First-principles data

Crystal & Space group & Functional & Largest local spin magnetic moment μ$_{spin}$ [μB] \\
\hline
MnSe & R-3m & GGA-PBE & 4.177 \\